First-principles data

compound & case & theory & remark & d_SAM (top uncoated-surface atom to top adsorbate atom, excl. H) [angstrom] \\
\hline
bare Rh(111) & ordered monolayer of the amine C8H19N (R-NH2 → RNH2*, R = octyl), 5.36 molecules per nm², 1 per cell & rev-vdW-DF2 & this kind of calculation missed its lab check & 12.2 \\
bare Ti(0001) & ordered monolayer of the carboxylic acid C5H10O2 (R-COOH → RCOO* + ½ H2, R = butyl), 3.85 molecules per nm², 2 per cell & rev-vdW-DF2 & this kind of calculation missed its lab check; r2SCAN+rVV10's magnetism here may be an artefact; a carboxylate has bent over, and binds through its carbon too; without spin, though the layer may be magnetic & 5.6 \\
bare (10-10)-oriented AlN surface & ordered monolayer of the phosphonic acid C12H11O3P (R-PO(OH)2 → RPO3H* + H*, R = biphenyl-4-yl, H* on a surface anion), 2.59 molecules per nm², 2 per cell & rev-vdW-DF2 & this kind of calculation missed its lab check; protons moved, so the layer isn't quite the equation's product & 7.9 \\
clean β-Ga₂O₃ (010) surface & ordered monolayer of the amine C12H27N (R-NH2 → RNH2*, R = dodecyl), 4.37 molecules per nm², 3 per cell & rev-vdW-DF2 & this kind of calculation missed its lab check; includes a rearrangement of the surface & 13.5 \\
bare (100)-oriented TiC surface & ordered monolayer of the thiol C18H38S (R-SH → RS* + ½ H2, R = octadecyl), 5.36 molecules per nm², 1 per cell & rev-vdW-DF2 & this kind of calculation missed its lab check & 22.9 \\
pristine (111) facet of Au & ordered monolayer of the phosphonic acid C6H7O3P (R-PO(OH)2 → RPO3* + H2, R = phenyl), 3.43 molecules per nm², 1 per cell & rev-vdW-DF2 & this kind of calculation missed its lab check; without the herringbone reconstruction & 7.1 \\
bare Pt(111) & ordered monolayer of the carboxylic acid C13H23F3O2 (R-COOH → RCOO* + ½ H2, R = 12,12,12-trifluorododecyl), 5 molecules per nm², 1 per cell & rev-vdW-DF2 & this kind of calculation missed its lab check & 17.3 \\
pristine (0001) facet of Re & ordered monolayer of the amine C10H6F17N (R-NH2 → RNH2*, R = 1H,1H,2H,2H-perfluorodecyl), 2.54 molecules per nm², 1 per cell & rev-vdW-DF2 & this kind of calculation missed its lab check & 11.4 \\